Simulation summary

Q: What does transition-state theory on HSE06-D3(BJ)//r²SCAN+rVV10 give for the reaction Hf(NEtMe)4 → HfC12H32N4(H)* (in which the surface's O-H bond parts, with what it took from the surface in brackets; Hf(NEtMe)4 = tetrakis(ethylmethylamido)hafnium) at a full inhibitor layer of (dimethylamino)trimethylsilane (bound by SiMe3(NMe2) + H* → SiC3H9* + C2H7N; 2.5 per nm²) on amorphous HfO2 with 6.7 OH per nm² (1.19 nm² cell, gas at 10 Pa) (remark: not checked against measurements; a product has no bond to the surface, and might desorb; an unconfirmed saddle; one patch of a glass that a learned potential made; the product can fall back, so it assumes a further step that takes 1 s; with estimated vibrations)?
A: The log10 of the site-normalised net rate (s⁻¹) at 150 °C, parallel reactions not considered is -12.3, the log10 of the site-normalised net rate (s⁻¹) at 250 °C, parallel reactions not considered is -13.5 and the log10 of the site-normalised net rate (s⁻¹) at 350 °C, parallel reactions not considered is -14.3.

Task: estimate the r²SCAN+rVV10 result for AlCl3 adsorbed on a full inhibitor layer of aniline (bound by aniline → C6H6N* + ½ H2; 2.7 per nm²) on bare (110) face of tungsten (1.48 nm² cell) (remark: not checked against measurements).
Answer: adsorption energy for molecular (undissociated) adsorption, negative if favorable -1.88 eV

Q: What does transition-state theory on r²SCAN+rVV10 give for the reaction [C6H5N]H* + Ru(EtCp)2 → [C6H5N]Ru(EtCp)* + EtCpH (Ru(EtCp)2 = bis(ethylcyclopentadienyl)ruthenium) at a full inhibitor layer of aniline (bound by aniline → C6H6N* + H*; 1.4 per nm²), less one molecule per cell, on dried a-SiO₂ with strained, exposed Si sites and 1.4 free OH/nm² (1.45 nm² cell, gas at 10 Pa) (remark: not checked against measurements; crowded by its periodic images; one patch of a glass that a learned potential made; the slab has a lower form; with estimated vibrations)?
A: The log10 of the prefactor of the reaction from the adsorbed state in s⁻¹ at 250 °C is 11.1 and the log10 of the first-order rate constant for reaction of the adsorbed species, in s⁻¹, at 250 °C is -16.7.

Task: estimate the transition-state theory on optB88-vdW//r²SCAN+rVV10 result for H2 adsorbed on hydroxylated monoclinic ZrO2(-111), with 4.5 bridging OH per nm², carrying the product of O-H* + Mo(MeCp)(CO)2(NO) → O-Mo(CO)2(NO)* + MeCpH (1.33 nm² cell, gas at 10 Pa) (remark: not checked against measurements; the reference surface relaxed to a lower form).
Answer: log₁₀ of the equilibrium fractional surface coverage of the undissociated molecule at 250 °C, reactions excluded -6.8